Simulation summary

Compound & Space group & Case & Theory & Remark & Result \\
\hline
Al$_2$Li$_3$ & R$\bar{3}$m, no. 166 & geometry optimized at the r²SCAN level & r2SCAN + Boltzmann transport with a constant mean free path & this method missed its lab check & initial slope dρ_H/dB of the ordinary Hall resistivity for B ∥ a at 295 K (negative if electron-like) 2.40 ×10⁻¹⁰ m³/C; ordinary Hall coefficient R$_0$ in the low-field limit (T = 295 K, H ∥ c, negative for electrons) 6.69 ×10⁻¹⁰ m³/C; directional mean of the ordinary Hall coefficient for ω$_{cτ}$ ≪ 1 at 295 K (R$_H$ < 0 for electrons) 3.83 ×10⁻¹⁰ m³/C \\
GaInO$_4$Zn & P2/m, no. 10 & aluminum-on-zinc substitution, ordered cations, ground-state configuration in each charge state & DD-r2SCAN & not checked against measurements & relaxation volume in charge state +1 with the Fermi level at the valence band maximum -2.8 Å^3; relaxation volume for q = +1, E$_F$ at the CBM 0.9 Å^3; slope of defect formation energy vs. (001) biaxial tensile strain, charge state +1, Fermi level at VBM 132 meV/%; strain coefficient of the formation energy for uniaxial stress along [100], tension positive, charge state q = +1, E$_F$ = VBM 39 meV/% \\
one Mn atom on free-standing graphene with a six-atom hole (one ring) whose 6 rim atoms each carry one H & - & at the transition state for passing through & r2SCAN+rVV10 & - & energy required to deform the sheet 3.15 eV \\
bare Rh(111) substrate & - & ordered monolayer of the thiol C12H26S (R-SH → RS* + ½ H2, R = dodecyl), packing density 4.02 molecules/nm², 1 per supercell & r2SCAN+rVV10 on rev-vdW-DF2 geometries & this kind of calculation missed its lab check; such changes were mostly too negative & work-function modification Δϕ due to the coating -1.56 eV \\
BF$_4$⁻ (aq) & - & T-4 geometry, singlet spin state & ωB97M-V/SMD//B3LYP-D4 with no outer waters & - & HOMO eigenvalue -12.628 eV; ε$_{LUMO}$ (orbital may be diffuse) 0.812 eV; continuum-model energy of solvation -236.3 kJ/mol; dipole moment (origin at the center of mass) 0.00 D \\
NiAl (CsCl prototype), Σ3 (111)[1$\bar{1}$0] symmetric tilt grain boundary, P on Ni site & - & most energetically favourable site, 1 impurity atom per 0.57 nm² & r2SCAN meta-GGA & - & shortest P-Ni distance from the solute 2.13 angstrom; shortest P-Al distance from the solute 2.50 angstrom; net Bader charge of the P solute -1.81 e; Voronoi volume of the P solute 13.0 Å^3 \\
the reaction HCOOH* + F* → HCOO* + HF* on Mo(111) & - & - & RPBE//rev-vdW-DF2 & - & activation barrier with respect to the separately adsorbed reactants 0.69 eV \\
amorphous SiO$_2$ surface bearing 4.1 OH groups per nm² & - & reaction O-SiPh(OMe)2* + H2O → O-SiPh(OH)(OMe)* + MeOH (co-reactant's ligand exchange; following O-H* + SiPh(OMe)3 → O-SiPh(OMe)2* + MeOH; the grafted Si is bonded to one O of the surface), slab model with a 1.45 nm² lateral cell & transition-state theory on r2SCAN+rVV10 & this method missed its lab check on barriers; a higher saddle may lie on the way; one patch of a glass that a learned potential made & log10 of the rate constant in s⁻¹ from the adsorbed state at 300 °C 2.6; log10 of the rate constant in s⁻¹ from the adsorbed state at 400 °C 3.9 \\
AlN & P6$_3$mc, no. 186 & ordered alloy formed by replacing 1 out of every 6 Al atoms with Y, B4 parent lattice, cell formula Al$_5$YN$_6$, cell symmetry P31m, total charge 0, shear plane (10$\bar{1}$0), shear direction [$\bar{1}$2$\bar{1}$0], all other stresses zero & GGA-PBEsol & - & shear stress (true) at 21% applied shear strain 12.6 GPa; shear stress (true) at 24.5% applied shear strain 12.9 GPa; shear stress (true) at 28% applied shear strain 12.7 GPa; shear stress (true) at 31.5% applied shear strain 11.8 GPa \\
isolated system of one neutral aluminum atom and one neutral potassium atom & - & best candidate found for the electronic ground state & scalar-relativistic r2SCAN & - & HOMO eigenvalue at an interatomic distance of 1.5 Å -3.20 eV; HOMO eigenvalue at an interatomic distance of 1.6 Å -3.21 eV; HOMO eigenvalue at an interatomic distance of 1.8 Å -3.13 eV; HOMO eigenvalue at an interatomic distance of 2 Å -3.01 eV; HOMO eigenvalue at an interatomic distance of 2.2 Å -2.89 eV; HOMO eigenvalue at an interatomic distance of 2.4 Å -2.77 eV \\
gas-phase reaction GeH3I → GeH2 + HI & - & - & transition-state theory on ωB97M(2)//PBE0-D3(BJ) & not checked against measurements; the saddle lies below the separated products & log10 of the HPL rate constant k∞ in s⁻¹ at 200 °C -8.9; log10 of the HPL rate constant k∞ in s⁻¹ at 300 °C -4.8; log10 of the HPL rate constant k∞ in s⁻¹ at 400 °C -1.8 \\
ruthenium film strained to the in-plane lattice constant of fcc Co(111) & - & 2 ML & r2SCAN+rVV10 & - & vacuum level relative to the Fermi level 5.34 eV; nearest-neighbour distance between first-layer atoms and substrate Co atoms 2.58 angstrom; average Bader charge of the first-layer atoms -0.03 e; magnitude of the Hirshfeld spin population N↑ − N↓ per atom in the top layer 0.15 μ_B; ε$_d$ − E$_F$ (top layer) -1.94 eV \\
Al$_2$O$_3$ (amorphous, 7.2 surface OH per nm²) & - & Si atom (bonded to 2 Cl, and to O of the surface) of intact adsorbed SiCl2, 0.90 nm⁻² coverage & r2SCAN ΔSCF on r2SCAN+rVV10 geometries & not checked against measurements; one small patch, and a learned potential made the glass; the surface is metastable, as it has a lower form; at best metastable, as a reacted form is lower; a bond of the surface opens & Si 2p3/2 XPS peak shift in binding energy, referenced to Si with 2 bonded Cl neighbours in SiCl$_2$ vapour -2.61 eV; initial-state part of BE(Si 2p3/2) − BE(2p3/2 of Si bonded to 2 Cl in SiCl$_2$ gas) -1.38 eV; electronic relaxation part of the silicon 2p3/2 XPS shift, referenced to Si attached to 2 Cl in SiCl$_2$ vapour -1.23 eV \\
isolated system of one neutral sodium atom and one neutral hafnium atom & - & lowest state found, φ defined by V(r) = (Z_1Z_2e²/4πε_0r)φ(r) & scalar-relativistic r2SCAN & not checked against measurements; lacks spin-orbit coupling, which matters here & interatomic screening function at 2.6 Å separation 1.59e-05; interatomic screening function at 2.8 Å separation -4.17e-05 \\
MgO & Fm$\bar{3}$m, no. 225 & nitrogen-hydrogen pair (N$_{O}$–H$_{i}$), most stable configuration of each charge state & HSE06 hybrid DFT & not checked against measurements & change in defect formation energy at -1.5% volumetric strain under hydrostatic deformation, charge state 0 83 meV; change in defect formation energy at +1.5% volumetric strain under hydrostatic deformation, charge state 0 -81 meV; E$_f$(ε) − E$_f$(0) for charge state q = 0, biaxial strain ε = -2% in the (001) plane, most favorable orientation 153 meV; E$_f$(ε) − E$_f$(0) for charge state q = 0, biaxial strain ε = +2% in the (001) plane, most favorable orientation -147 meV; ΔE$_{form}$ (-1% strain, uniaxial stress ∥ [110], q = 0, most stable orientation) 18 meV; ΔE$_{form}$ (+1% strain, uniaxial stress ∥ [110], q = 0, most stable orientation) -55 meV \\
the reaction SiHI3* → SiHI2* + I* on Cu(111) & - & - & harmonic transition-state theory on rev-vdW-DF2 & this method missed its lab check on barriers; it probably has a faster way to split; a reactant or product has no intact minimum & lg(k$_{fwd}$/s⁻¹) at 200 °C 12.8; lg(k$_{fwd}$/s⁻¹) at 300 °C 12.8; lg(k$_{fwd}$/s⁻¹) at 400 °C 12.8; log10 of the reactive uptake coefficient per gas-surface collision at T = 300 °C 0.0 \\
dissociation of an adsorbed C6 chain into CCCC* and C2* on the Ni/Si-terminated NiSi(111) surface & - & chain-C6: a chain of bare carbon atoms & optB88-vdW//rev-vdW-DF2 & the same calculation in rev-vdW-DF2 missed its lab check; the surface itself rearranges; the saddle has no imaginary mode on a rigid slab; the barrier may be too low, as DFT didn't follow the whole path & activation energy from the adsorbed reactant 1.37 eV \\
CH$_3$CHCHC(CH$_3$)O* dissociation to CH$_3$CCHC(CH$_3$)O* + H* on the Al$_3$Sc(111) surface exposing both Al and Sc & - & - & r2SCAN+rVV10//rev-vdW-DF2 & not checked against measurements & reaction energy at infinite separation of the adsorbed species -0.23 eV \\
rock-salt MgO with 8 Be for Mg in 16 formula units & - & lowest arrangement found, stress-free, space group P1 & r2SCAN+rVV10 & not checked against measurements; the rock-salt cell is probably only metastable; the rock-salt cell is far from its ideal form & effective coordination number (ECoN) of Mg 5.2; maximum magnesium offset with respect to its site in the ideal structure 0.72 angstrom; maximum oxygen offset with respect to its site in the ideal structure 0.92 angstrom \\
bare ($\bar{1}$11)-oriented monoclinic HfO$_2$ surface & - & ordered monolayer of the thiol C11H24OS (R-SH → RS* + H*, R = 11-hydroxyundecyl, H* on a surface anion), packing density 4.58 molecules/nm², 2 per supercell & r2SCAN+rVV10 on rev-vdW-DF2 geometries & not checked against measurements; protons moved, so the layer isn't quite the equation's product & reaction energy per molecule relative to the uncoated surface and gas-phase molecules (negative = favorable) -2.30 eV \\
gaseous Nb(NtBu)(OH)3 & - & - & PBE0-D3(BJ) & - & Nb-N internuclear separation (center-ligand) 1.743 angstrom; Nb-O internuclear separation (center-ligand) 1.913 angstrom; IAO charge on the central Nb 1.62 e; QTAIM charge on the central Nb 2.62 e \\
amorphous In-Ga-Zn oxide (In:Ga:Zn = 2:2:1) & - & O atom (bonded to 2 In and 1 Ga at 1.79 to 2.12 Å), defect-free, quenched sample 4 & LAK on r2SCAN geometries & such values missed their lab check; a learned potential made the glass & ¹⁷O QCC (C_Q) 5.25 MHz \\
symmetric tilt grain boundary in hcp Ti with tilt axis [1$\bar{2}$10] and grain boundary plane (10$\bar{1}$4) & - & - & PBEsol + Landauer transport & the same calculation in r2SCAN missed its lab check; its magnetic state is unsure & specific resistance for spin-up electrons 4.47 fΩ m²; RA of the spin-down channel alone 4.47 fΩ m² \\
(0001) surface of β-Si$_3$N$_4$ with NH$_2$ and NH coverages of 6.0 and 6.0 nm⁻² & - & C atom (in CH5GaN; bonded to 3 H and Ga) of the adsorbed product of the step N-GaMe2* + NH3 → N-GaMe(NH2)* + CH4 (earlier: GaMe3 binds at N-H and loses Me as CH4), 0.67 nm⁻² coverage & r2SCAN ΔSCF on r2SCAN+rVV10 geometries & its lab check passed, but had no case like this; the product may have lower forms & E$_B$(C 1s) (adsorbate-free surface E$_{vac}$ = 0, calibrated to one experimental line) 287.88 eV \\
gas-phase ion-pair formation e⁻ + CH2C≡CH → C2H⁻ + CH2⁺ + e⁻ & - & parent molecule: propargyl radical & ωB97M-V//ωB97X-D3(BJ) & not checked against measurements & thermochemical threshold E$_{th}$(0 K) 13.57 eV \\
Hf$_{0.5}$Zr$_{0.5}$O$_2$ in the polar orthorhombic Pca2_1 structure with Gd replacing 12.5% and Si replacing 6.25% of the cations, charge-balanced by vacancies on 3.12% of the O sites & - & zero stress, single Hf$_{13}$Zr$_{13}$Gd$_4$Si$_2$O$_{62}$ SQS, homogeneous polarization switching via Pbcm, O ions crossing the cation planes & DFT-LDA & the same calculation in r2SCAN+rVV10 missed its lab check; a more distorted form of the stress-free polar phase is lower; real films switch at far lower fields & intrinsic coercive field from max. dE/dP along the path, forward switching 21.3 MV/cm; E$_c$ (intrinsic, max. path slope, backward) 28.1 MV/cm \\
CTi & Fm$\bar{3}$m, no. 225 & neutral vacancy on the titanium sublattice, reconstructed, host C atoms displaced from their lattice sites, Ti chemical potential referenced to elemental Ti & r2SCAN+rVV10 on rescaled r2SCAN geometries & not checked against measurements & defect formation energy 6.71 eV \\
ordered In$_{0.125}$Al$_{0.875}$N & Cm, no. 8 & cadmium-on-indium substitution, ordered alloy & r2SCAN meta-GGA & - & nearest-neighbor Cd-N distance (charge state 0) 2.12 angstrom; magnitude of the Cd displacement from its lattice site for defect charge 0 0.04 angstrom; nearest-neighbor Cd-N distance (charge state -1) 2.16 angstrom; magnitude of the Cd displacement from its lattice site for defect charge -1 0.03 angstrom \\
clean ruthenium (0001) surface & - & MoCl5 adsorbed on a full inhibitor layer of butylphosphonic acid (bound by BuPO3H2 → PC4H10O3* + ½ H2; 5.7 per nm²), 1.57 nm² of surface per supercell & r2SCAN+rVV10 & not checked against measurements; the adsorbed precursor is ionized, so this holds only at about one per cell; the reference layer relaxed to a lower form & adsorption energy for molecular (undissociated) adsorption, negative if favorable -1.77 eV \\
otherwise passivated Si(001)-(2×1):H surface & - & reaction Si3H8(g) → Si3H7* + H* (dissociative adsorption) at the two atoms of one dimer (bare Si and bare Si), simulation box cross-sectional area: 2.36 nm2 & rev-vdW-DF2//r2SCAN+rVV10 & not checked against measurements & reactant adsorption energy (negative if bound) -0.64 eV; energy of reaction from isolated reactants to product -2.48 eV \\
otherwise H-covered Si0.75Ge0.25(001)-2×1, strained to the lattice of Si (−1.0%) & - & reaction Si2H6(g) → SiH3* + SiH3* (dissociative adsorption; SiH3 goes to the Si atom and SiH3 to the Ge atom) at the two atoms of one dimer (bare Si and bare Ge), 2.36 nm² cell & r2SCAN+rVV10 & one random arrangement of the alloy & difference in zero-point energy between the transition state and the adsorbed state -0.06 eV; ΔE$_{ZPE}$ of the TS with respect to the separated reactants -0.03 eV; ZPE contribution to the adsorption energy of the precursor state before reaction 0.03 eV; ΔE$_{ZPE}$ of the product state, referenced to the separated reactants 0.04 eV \\
MoF$_6$ molecule adsorbed on an amorphous Si$_2$N$_2$O surface bearing 1.7 NH$_2$, 3.4 OH and 3.4 NH per square nanometer & - & associative (non-dissociative) adsorption at 0.85 nm⁻² & r2SCAN+rVV10 & one small patch, and a learned potential made the glass; the surface is metastable, as it has a lower form & Q$_{Bader}$(adsorbate), net -0.31 e; adsorption-induced change in vacuum level, ΔE$_{vac}$ 0.67 eV \\